Computed values

[rev-vdW-DF2] reaction MoH2Cp2(g) + 5 SiH2I2(g) → MoSi2(s) + 2 cyclo[CH(SiI3)CHCHCHCH](g) + SiI4(g) + 6 H2(g) (remark: this method missed its lab check, putting depositions too far uphill): electronic reaction energy = -1.97 eV, reaction free energy with each gas at 1 bar (200 °C) = -3.33 eV, reaction free energy with each gas at 1 bar (300 °C) = -3.58 eV, reaction free energy with each gas at 1 bar (400 °C) = -3.85 eV